Computed values

* Cr₄SnTe₈ (R3̄m, #166): r2SCAN+rVV10 volume 29 Å³ per atom
* NaIrTl2H6 (P-3m1): DFT (r2SCAN) volume 15 Å³ per atom
* Al₂BaP₄Sr₂ (C2/m, #12): r2SCAN+rVV10 volume 27 Å³ per atom
* La₂Si₄Y₃ (P2₁/c, #14): DFT (r2SCAN) volume 25 Å³ per atom
* Hf4InGeC2 (P-6m2): DFT (r2SCAN) volume 17 Å³ per atom
* CsCu₂NbTe₄ (Pna2₁, #33): r2SCAN+rVV10 volume 32 Å³ per atom
* Ag4PdF5 (I4/m): DFT (r2SCAN) volume 15 Å³ per atom
* GaPd₃Sn₄Y₂ (P4̄m2, #115): DFT (r2SCAN) volume 22 Å³ per atom
* KP₇ (Pbcm, #57): r2SCAN+rVV10 volume 24 Å³ per atom
* Al₄Ca₂CuGe₂ (I4/mmm, #139): DFT (r2SCAN) volume 19 Å³ per atom
* AgBe2Cl6 (C2/c): DFT (r2SCAN) volume 22 Å³ per atom
* Sr2CuIn (Amm2): DFT (r2SCAN) volume 33 Å³ per atom